First-principles data

vdW-DF predicts that In2SeS [P-3m1, No. 164] (remark: doubtful: it includes the strain energy of another functional's geometry) has a formation energy of -0.6 eV/atom.
optB88-vdW predicts that Sn2Pb3Si3 [Cm, No. 8] (remark: doubtful: it includes the strain energy of another functional's geometry) has a formation energy of 0.4 eV/atom.